DFT results

When a Sb dopant on a Pb site (site 1 of 3) in O12Pb3SrTi4 [Amm2, No. 38] (1 in 6) is calculated with r²SCAN+rVV10 (remark: doubtful: the moment doesn't fit the electron count, so bands are partly filled on this k-mesh), the net spin moment of the cell is 0.778 μB and the largest spin moment on one atom is 0.148 μB.
We ran v2-sregTM on a (11-20) thin film of CuNbPt (about 9 Å thick) and found that its work function is 4.78 eV.
We ran DFT-LDA on Lu2MoWN6 [R3] (remark: doubtful) and found that its hole mass (harmonic mean over directions) is 0.928 m_e.
We ran mBEEF on a Ru dopant on a Si site in pyrite-type N2Si (1 in 16) and found that its substitution energy is 5.43 eV.
We ran SevenNet-0 (machine-learned potential) on a neutral Ir interstitial in Ir2Cu3Al5 [C2/m] (30-atom cell, from the pure elements) and found that its defect formation energy is -1.14 eV.
We ran hybrid DFT (HSE06) on Rh5AgIn4 [P4/mmm] and found that its calculated band gap is 0.00 eV.
We ran HSEsol on a (001) thin film of Co2Ni (about 10 Å thick ({100} on the underlying cubic axes), with Ru for the outermost Co) and found that its largest spin moment on one atom is 2.209 μB.
We ran r²SCAN+SOC on Ba2BiCa2OP [I4mm, No. 107] and found that its calculated widest gap near the Fermi level is 0.225 eV and its calculated gap between filled and empty levels is 0.225 eV.
We ran hybrid DFT (HSE06) on the Mg2S4SeZn3 (100) surface [I-4m2, No. 119] (3.9 Å film) and found that its surface energy is 0.40 J/m2.
We ran DFT (r2SCAN) on a Ni dopant on a Cu site in CuIn2LiS4 [I-4, No. 82] (1 in 4) and found that its net spin moment of the cell is 1 μB and its largest spin moment on one atom is 0.907 μB.
When the (110) surface of Ba2CaWO6 [Fm-3m] (11.8 Å film) is calculated with DFT (r2SCAN), the electron affinity is 2.08 eV.
We ran HISS on Rh substituting for Si in Mg2SiO4 [Cmc21] (1 in 6) and found that its calculated gap between filled and empty levels is 2.804 eV, its net spin moment of the cell is 1 μB and its largest spin moment on one atom is 0.651 μB.